Calculated properties

Compound; Space group; Case; Functional; Remark; Frequency up to which the spectral thermal conductivity integrates to 50% of κ_lat [THz]; Λ_ph at 50% cumulative κ_ph [nm]
monoclinic HfO2; No. 14; F in an interstitial position, charge state -1, free-carrier scattering neglected, defect concentration 1 × 10²⁰ cm⁻³, T = 300 K, RTA; r2SCAN + T-matrix and Boltzmann transport; "this method missed its lab check on dopants that give free carriers; the defect's scattering is probably a little low; the host's anharmonic force constants fit less well than usual"; 2.2; 32